Simulation summary

Within Boltzmann equation in PET-OMat, on a structure that the potential relaxed and DFT didn't, Tl6UO12 in R-3, rhombohedral (temperature: 300) is found to have a fractional contribution of the wave-like channel to κph at T = 300 K from the BTE using a machine-learning potential (MLP) of 39 %, a four-phonon scattering fraction for heat-carrying phonons at 300 K (BTE, MLIP) of 10 % and a MFP below which phonons contribute 50% of κ_lat at 300 K (ML potential, BTE) of 6.8 nm.
Within Boltzmann equation in PET-MAD, on a structure that the potential relaxed and DFT didn't, Ca2LaSbO6 in Pc (temperature: 300) is found to have a fractional contribution of the wave-like channel to κph at T = 300 K from the BTE using a machine-learning potential (MLP) of 20 %, a four-phonon scattering fraction for heat-carrying phonons at 300 K (BTE, MLIP) of 9 % and a MFP below which phonons contribute 50% of κ_lat at 300 K (ML potential, BTE) of 22.4 nm.
LiSc3B2O8 in C2/m (temperature: 300) was studied in Boltzmann equation in PET-MAD, on a structure that the potential relaxed and DFT didn't, where its fractional contribution of the wave-like channel to κph at T = 300 K from the BTE using a machine-learning potential (MLP) equals 11 %, its four-phonon scattering fraction for heat-carrying phonons at 300 K (BTE, MLIP) equals 14 % and its MFP below which phonons contribute 50% of κ_lat at 300 K (ML potential, BTE) equals 12.9 nm.
Within Boltzmann equation in PET-MAD, on a structure that the potential relaxed and DFT didn't, Cs2Ag2TiS4 in P4_2/mcm, tetragonal (temperature: 300) is found to have a fractional contribution of the wave-like channel to κph at T = 300 K from the BTE using a machine-learning potential (MLP) of 10 %, a four-phonon scattering fraction for heat-carrying phonons at 300 K (BTE, MLIP) of 16 % and a MFP below which phonons contribute 50% of κ_lat at 300 K (ML potential, BTE) of 15.9 nm.
Within Boltzmann equation in PET-MAD, on a structure that the potential relaxed and DFT didn't, ScAlO3 in R3c (temperature: 300) is found to have a fractional contribution of the wave-like channel to κph at T = 300 K from the BTE using a machine-learning potential (MLP) of 4 %, a four-phonon scattering fraction for heat-carrying phonons at 300 K (BTE, MLIP) of 3 % and a MFP below which phonons contribute 50% of κ_lat at 300 K (ML potential, BTE) of 38.8 nm.
Within Boltzmann equation in PET-MAD, on a structure that the potential relaxed and DFT didn't, KInSnTe4 in Ama2, orthorhombic (temperature: 300) is found to have a fractional contribution of the wave-like channel to κph at T = 300 K from the BTE using a machine-learning potential (MLP) of 9 %, a four-phonon scattering fraction for heat-carrying phonons at 300 K (BTE, MLIP) of 16 % and a MFP below which phonons contribute 50% of κ_lat at 300 K (ML potential, BTE) of 13.9 nm.
ZnGa2TiN4 in I-42m (temperature: 300) was studied in Boltzmann equation in PET-MAD, on a structure that the potential relaxed and DFT didn't, where its fractional contribution of the wave-like channel to κph at T = 300 K from the BTE using a machine-learning potential (MLP) equals 0.0 %, its four-phonon scattering fraction for heat-carrying phonons at 300 K (BTE, MLIP) equals 4 % and its MFP below which phonons contribute 50% of κ_lat at 300 K (ML potential, BTE) equals 229.8 nm.
Within Boltzmann equation in PET-MAD, on a structure that the potential relaxed and DFT didn't, KNaTe in Pnma (temperature: 300) is found to have a fractional contribution of the wave-like channel to κph at T = 300 K from the BTE using a machine-learning potential (MLP) of 8 %, a four-phonon scattering fraction for heat-carrying phonons at 300 K (BTE, MLIP) of 10 % and a MFP below which phonons contribute 50% of κ_lat at 300 K (ML potential, BTE) of 16.4 nm.